crystal	symmetry	case	theory	remark	result
trigonal Sr3AsP	P3m1, trigonal	-	HSE06	doubtful: it includes the strain energy of another functional's geometry	energy of mixing from Sr3P2 and Sr3As2 in the P-3m1 structure 2.665 meV/atom
BiSeBr	-	neutral selenium-site vacancy in a sheet, 36-atom cell	HSE06	doubtful	electron affinity 4.79 eV
triclinic SnSi6C4Ge3	P1, triclinic	aluminum at the silicon position (site 1 of 6), 1 in 18	r²SCAN	-	substitution energy -1.84 eV
GdFeO3-type YTiO3	-	germanium at the oxygen position (4-fold site), 1 in 24	r2SCAN+D3(BJ)	doubtful: it includes the strain energy of another functional's geometry	substitution energy 8.68 eV
orthorhombic ScPtGaAl	Cmc2_1, orthorhombic	(110) slab, 11.5 Å film	r2SCAN+SOC	-	surface energy 1.90 J/m2
monoclinic ZrTaTiWC4	Cm, monoclinic	-	HSE06	-	theoretical band gap 0.00 eV
trigonal MoN	P3m1, trigonal	cadmium at the molybdenum position, 1 in 18	SevenNet-l3i5 (machine-learned potential)	-	substitution energy 1.86 eV
Ti5GaSb2	I4/mcm	(101) surface, 4.6 Å film	HSE06	-	density of states within about 0.2 eV of the Fermi level 0.750 states/eV per atom
CaScS2	R-3m	Mg substituting for Ca, 1 in 7	HSE06	doubtful: it includes the strain energy of another functional's geometry	substitution energy 1.82 eV
trigonal MgCd2Se3	P-3m1, trigonal	(11-20) slab, 7.9 Å film	HSE06	-	electron affinity 4.39 eV
SnGeS2Se2	P222	-	r2SCAN50	-	theoretical band gap 4.86 eV
orthorhombic Hf4O	Fdd2, orthorhombic	(010) slab, 13.9 Å film	r²SCAN	-	mean distance to the nearest neighbour 2.228 Å; distance between the film's outermost nuclei 12.78 Å; shortest distance between two atoms 2.078 Å
tetragonal YSc4	I4/m, tetragonal	(110) slab, 5.2 Å film	r²SCAN	-	mean distance to the nearest neighbour 3.035 Å; distance between the film's outermost nuclei 4.108 Å; shortest distance between two atoms 2.982 Å
orthorhombic ScPtGe	Pnma, orthorhombic	gold at the platinum position, 1 in 8	BEEF-vdW	doubtful: it includes the strain energy of another functional's geometry	substitution energy 1.19 eV
monoclinic MgPd7Sb2As2	C2/m, monoclinic	-	r²SCAN	-	shortest distance between two atoms 2.433 Å
tetragonal La2Ir4AsP3	P-4m2, tetragonal	neutral iridium self-interstitial, 30-atom cell	HSE06	-	density of states within about 0.4 eV of the Fermi level 0.287 states/eV per atom